Calculated properties

DFT-r2SCAN gives hexagonal BaEu6H2Si3B6O26 in P6mm, hexagonal an energy above hull of 0.0 meV/atom, a cohesive energy of 6.22 eV/atom and a density of 5.61 g/cm³.
DFT-r2SCAN gives Ga4SiO8 in C2/m a shear modulus of 89.3 GPa, a Young's modulus of 231 GPa, a Poisson ratio of 0.29, a density of 5.32 g/cm³, a hydrostatic bulk modulus of 176 GPa and a universal anisotropy index of 0.61.